First-principles data

Formula; Space group; Method; Remark; Result
TaWMo₂P₄; #38; PET-OMat-S (machine-learned potential); -; B_0 209 GPa
Pd2PtAg; P4/mmm; SevenNet-0 (machine-learned potential); without LO-TO splitting; highest phonon wavenumber at q = 0 (without LO–TO splitting) 159 cm⁻¹